{"compound": "SiGe5P8", "space_group": "Pm", "system": "at 4 GPa", "method": "DFT-PBE", "volume [Å³ per atom]": 22}